Computed values

| crystal | space group | case | functional | remark | result |
|---|---|---|---|---|---|
| (101)-oriented α-cristobalite SiO2 with a single-silanol surface concentration of 4.9 × 10¹⁴ cm⁻² | - | C atom (in a molecule with no bond to the surface; bonded to H and 2 C; one of 5 alike) of intact adsorbed SiPh(OMe)3, coverage 0.61 per nm² | PBEsol ΔSCF on r²SCAN+rVV10 geometries | its lab check passed, but had no case like this | C 1s core-electron binding energy (CEBE) from the adsorbate-free substrate's vacuum level on a scale anchored to one measured line 291.00 eV |
| β-Si3N4(0001) with 6.0 NH2 and 6.0 NH per nm² | - | reaction N-SiCl3* + N2H4 → N-SiCl2(NHNH2)* + HCl (co-reactant's ligand exchange; following N-H* + SiCl4 → N-SiCl3* + HCl; the grafted Si is bonded to one NH of the surface), 1.50 nm² cell | rev-vdW-DF2//r²SCAN+rVV10 | not checked against measurements | binding energy before reaction (negative if bound) -0.62 eV; reaction energy ΔE, separated reactants → separated products, at the most favorable site found 0.16 eV |
| diffusion of the As interstitial or interstitialcy along the Σ19 (331)[1-10] symmetric tilt grain boundary in diamond-cubic Si | - | charge 0 | DFT-HSE06 | not checked against measurements; may depend on the cell's width | Em along [11-6] 2.56 eV; lowest-direction migration energy relative to bulk 0.55 eV; migration barrier in the easiest direction minus the bulk's, plus the segregation energy -1.43 eV |
| glassy InGaZnO4 | - | O atom (bonded to 1 In, 1 Ga and 1 Zn; to 1 In, 2 Ga and 1 Zn without the defect; 2.71 Å from the defect) at an O vacancy holding two H (charge +2; as one H on metal and a hydroxyl; the missing O was bonded to 1 In, 1 Ga and 1 Zn; nearest metals Zn at 1.9 Å, Ga at 2.0 Å, In at 2.5 Å, Ga at 2.7 Å and Ga at 3.1 Å) | DFT-r2SCAN | not checked against measurements; a learned potential made the glass; without the cell's charged background, about 0.2 eV higher per unit of positive charge; with the core hole its sign may differ | initial-state chemical shift of the O 1s binding energy from its mean in the defect-free film 0.13 eV; defect-induced initial-state shift in the O 1s binding energy of the same atom 0.17 eV |
| Mo(NH2)Cl3*-to-Mo(HCl)(NH)Cl2* conversion on Mo/N-terminated beta-Mo2N(001) | - | - | optB88-vdW//rev-vdW-DF2 | the same calculation in rev-vdW-DF2 missed its lab check | activation energy from the adsorbed reactant 2.82 eV |
| amorphous In-Ga-Zn oxide (In:Ga:Zn = 3:1:1) | - | Zn atom (bonded to 5 O at 2.03 to 2.15 Å), defect-free, quenched sample 1 | r²SCAN with semicore states | such values missed their lab check; a learned potential made the glass | nuclear quadrupole coupling constant C_Q of ⁶⁷Zn 19.4 MHz |
| the aqueous cleavage of the Si-N bond of SiF3-NHSiH3 (a cluster model of silicon nitride) by acid hydrolysis with H3O⁺ | - | 3 further explicit waters, etchant at 1 mol/L, associative path | DLPNO-CCSD(T)/CBS//B3LYP-D4 plus ωB97M-V/SMD solvation | this method missed its lab check; probably too high, as the hydronium must stay beside the bond; ωB97M-V's Si-N barriers are far below those from measured etch rates | Gibbs free energy of activation ΔG‡ at 25 °C for the greatest climb from the reactants or any previously reached minimum 62.2 kJ/mol; log10 k (Eyring, per bond, k in s⁻¹, 25 °C, 1 M etchant) 1.9 |
| reaction Ru(C6H6)(chd)* + O* → Ru(cyclo[CH2CHCHCHCHCH])(C6H6)* + OH* on Ru(0001) precovered with 5.0 O per nm² | - | 1.59 nm² cell, chd: 1,3-cyclohexadiene | r²SCAN+rVV10//rev-vdW-DF2 | the same calculation in rev-vdW-DF2 missed its lab check on clean surfaces' barriers | Ea relative to separately adsorbed reactants 1.99 eV |
| gadolinium and titanium co-doped monoclinic HfO2 (P21/c) on 12.5% and 6.25% of cation sites respectively, with 3.12% of O sites vacant for charge compensation | - | stress-free, one quasi-random Hf26Gd4Ti2O62 cell | DFT-r2SCAN | not checked against measurements | short lattice constant of the pseudocubic cell 5.168 Å; length of the middle pseudocubic axis 5.217 Å; maximum pseudocubic lattice parameter 5.303 Å |
| O at the asymmetric 52.2° grain boundary (3 -4 0)/(2 -11 10) (Σ75) in CsCl-type RuAl | - | lowest arrangement found, 1.5 solute atoms per nm² | PBEsol + Landauer transport | the same calculation in r2SCAN missed its lab check on pure metals' clean boundaries | solute-induced increase in specific grain boundary resistance 0.162 fΩ m²; area-normalized resistance 1.44 fΩ m²; average reflection probability R for electrons incident from the (3 -4 0) grain 66.2 %; average reflection probability R for electrons incident from the (2 -11 10) grain 66.3 %; Landauer conductance per unit area 0.4598 ×10¹⁵ S/m² |
| Nb2O5 with an amorphous structure | - | reaction Nb-O + H2O → Nb-OH + H-O of one molecule with one Nb-O bond, at one 1.86 Å bond picked for a low transition state and for a low product, with the attacked Nb bonded to 5 O, and the leaving O to 2 Nb at an angle of 110° to the bond | transition-state theory on r²SCAN+rVV10 | not checked against measurements; a learned potential made the glass; other bonds change too; may be several orders of magnitude too high; the search is unsure in glasses with a metal; the attacked bond doesn't fully break; no tunnelling or back reaction | decadic logarithm of the rate coefficient in s⁻¹ for a molecule in the site neighbouring the bond at 25 °C 2.3 |
| baddeleyite-type hafnia | - | 300 K, relaxation-time approximation | PBEsol (partly with r²SCAN force constants) + Boltzmann transport (3- and 4-phonon and isotope scattering) | the host's anharmonic force constants fit less well than usual | phonon MFP at 10% thermal conductivity accumulation 3.6 nm; phonon MFP at 50% thermal conductivity accumulation 41 nm; phonon MFP at 90% thermal conductivity accumulation 400 nm |
| I-loss channel forming ZrI3⁻ in DEA to gaseous ZrI4 | - | - | CCSD(T)//ωB97X-D3(BJ) | not checked against measurements; a ground state's spin is unsure | 0 K thermochemical threshold energy 1.60 eV |
| Si dangling bond bonded to two C atoms and one N atom near the interface between nitrided SiO₂ and 4H-SiC(112̄0) | - | 0.6 Å into the 4H-SiC from interface 1, total charge 0, reaction: Si-H → bare Si + H on a nearby anion | HISS + transition-state theory with a kT/h prefactor | one path at one site in one model; the same calculation in HSE06 missed its lab check | log10 of the zero-point-energy-corrected forward reaction frequency in Hz (s⁻¹) at 125 °C -26.4; log10 of the zero-point-energy-corrected forward reaction frequency in Hz (s⁻¹) at 400 °C -10.1 |
| TaC | Fm-3m | Pt on C's site | DFT-r2SCAN | - | net Bader charge of platinum -1.40 e; local magnetic moment on Pt 0.0 Bohr magnetons; Ω_rel 15.4 Å^3; d_min(Pt-Ta) 2.48 Å; d_min(Pt-C) 3.18 Å |
| cobalt disilicide | Fm-3m | freestanding (111) thin film (t = 1.84 nm), 18 atomic layers, both faces Si-terminated and cut 0.77 Å above the next Co layer, with 8.2 O atoms/nm² adsorbed in an ordered layer on the top face | PBEsol on rescaled r²SCAN geometries | - | Fermi-level DOS normalized per conductor atom 0.442 states/(eV atom) |